compound	case	method	remark	average first-shell distance around tungsten [Å]	distance from W to its closest neighboring atom [Å]	longest bond length around W [Å]	displacement of the W atom from its ideal lattice site [Å]	total spin moment per impurity [μ_B]	avg. NN bond length of the replaced host atom (undoped) [Å]
InGaZnO4 (space group R3m) with 6.25% W substitution on the Zn sublattice (7.7×10²⁰ cm⁻³)	ordered host with separate Ga and Zn layers, neutral dopant array, undoped-host lattice parameters from r2SCAN, site point group 3m	r2SCAN	not checked against measurements	2.002	1.934	2.192	0.12	2.03	1.987